Calculated properties

We ran r2SCAN+rVV10 on the removal of one surface atom as GaF3(g) on initially clean (101̄0) surface of GaN after 4.1 N per nm² have each been replaced by 3 F (0.99 nm² surface cell) (remark: not checked against measurements; an upper bound) and found that its removal energy of the most easily removed site found, with surface species providing any ligands is 3.17 eV.
We ran ωB97X-D3(BJ) on the reactant complex of the gas-phase reaction Mo(MeCp)(CO)(NO) + SiH(OSiH3)3 → MoH(Si(OSiH3)3)(MeCp)(CO)(NO) (singlet; second reactant: a molecular model of a hydride; surface modeled: silica) and found that its hydrogen–silicon distance for the bond that the reaction cleaves is 1.47 angstrom, its Mayer bond order for the hydrogen–silicon bond that undergoes cleavage in the reaction is 0.96, its distance between the Mo and H atoms that become bonded in the reaction is 3.70 angstrom, its Mo-H Mayer bond order (bond formed by the reaction) is 0.00, its distance between the Mo and Si atoms that become bonded in the reaction is 4.23 angstrom and its Mo-Si Mayer bond order (bond formed by the reaction) is 0.00.